## GaBAs<sub>2</sub> in Cm, lattice parameters set to AlBAs<sub>2</sub> values
PBEsol+D3 results
theoretical E<sub>g</sub> (direct): 0.362 eV